First-principles data

In experiments on CaAl2 (Fd-3m), the density is 2.405 g/cm³ (X-ray density). Within r2SCAN, C15 CaAl₂ is found to have a density of 2.46 g/cm³, an energy above competing phases of -31 meV/atom, a cohesive energy of 3.45 eV/atom and a states at Fermi level of 0.41 per eV per atom.
LiCrV₂O₄ (Cmmm) was studied in r²SCAN+U, where its density equals 4.88 g/cm³ and its energy above competing phases equals 21 meV/atom.
VOBr₂ (C2/c) was studied in r²SCAN+U+rVV10, where its density equals 3.98 g/cm³ and its energy above competing phases equals 105 meV/atom.
When Fe2O3 (hematite, R-3c) is measured, the density is 5.26 g/cm³ (specific gravity). Within r²SCAN+U, Fe₂O₃ (Pnma) is found to have a density of 4.79 g/cm³ and an energy above competing phases of 46 meV/atom.
Within r²SCAN+U, MnTiCl₄ (C2/c) is found to have a density of 2.85 g/cm³ and an energy above competing phases of 75 meV/atom.
Within r2SCAN, ScBC (P63/mmc) is found to have a density of 4.20 g/cm³, a cohesive energy of 6.61 eV/atom and a states at Fermi level of 0.12 per eV per atom.
RhCuSi (Pnma) was studied in r2SCAN, where its density equals 8.67 g/cm³, its energy above competing phases equals 84 meV/atom, its cohesive energy equals 5.15 eV/atom and its states at Fermi level equals 0.37 per eV per atom.
In the lab, SrBr2 (P4/n) shows a cohesive energy of 264.7 kcal/mol, or 3.826 eV per atom. In the lab, SrBr2 (tetragonal, P4/n) shows a density of 4.216 g/cm³ (298 K). SrBr₂ (C2/m) was studied in r2SCAN, where its density equals 3.73 g/cm³, its energy above competing phases equals 20 meV/atom and its cohesive energy equals 3.89 eV/atom.
Within PBE, Cs₃Ca₂H₆ (I4/mmm) is found to have a density of 2.95 g/cm³, an energy above competing phases of 89 meV/atom, a cohesive energy of 2.06 eV/atom and a states at Fermi level of 0.23 per eV per atom.
Lu₃SbF₁₂ (Pm) was studied in r2SCAN, where its density equals 7.38 g/cm³, its energy above competing phases equals 30 meV/atom and its cohesive energy equals 5.51 eV/atom.
Within r2SCAN, HfPtGa₅ (P4/mmm) is found to have a density of 9.96 g/cm³, an energy above competing phases of 80 meV/atom, a cohesive energy of 4.17 eV/atom and a states at Fermi level of 0.36 per eV per atom.
Within r2SCAN, KCoS₂ (Cmcm) is found to have a density of 2.91 g/cm³ and a cohesive energy of 3.65 eV/atom.